Simulation summary

Si, Te at a substitutional site (Te_Si), charge +1, spin 1/2, about Td symmetry, nucleus: Si with 4 Si at 2.36 Å, 5.91 Å from the atom with the most spin, mean of 12 alike
functional: HSE
remark: probably depends on the cell's size; sensitive to the k-mesh
Voronoi spin population of the atom: 0.003 electrons